First-principles data

Pb2CoWO6 [C2/m]; r2SCAN+rVV10; average electron effective mass: 1.38 m₀
Mg<sub>2</sub>HfIn<sub>3</sub> (010) surface [#65]; r2SCAN; electron work function: 3.99 eV
Cu<sub>8</sub>Sn<sub>3</sub>VSe<sub>4</sub>S<sub>8</sub> [#8]; r2SCAN (remark: the magnetic order is undecided); magnetization M: 0.04 μB per atom
Mn<sub>6</sub>Fe<sub>7</sub> [#139]; r2SCAN; shear modulus μ: 59 GPa; E-modulus: 150 GPa
W2CuAl5 [P-4m2]; r2SCAN; mean energy for a set of vacant lattice sites: 2.12 eV
ScMnPt<sub>2</sub> [#123], neutral Pt vacancy defect, Pt-rich regime; r2SCAN; ΔE<sub>f</sub>: 2.57 eV
NiAsO<sub>3</sub> [#1], neutral Ni vacancy defect; r2SCAN+U; M<sub>tot</sub>(with vacancy) − M<sub>tot</sub>(pristine): 3.99 Bohr magnetons
Bf-TiB (010) surface; r2SCAN+rVV10; γ<sub>surf</sub>: 2.32 J/m^2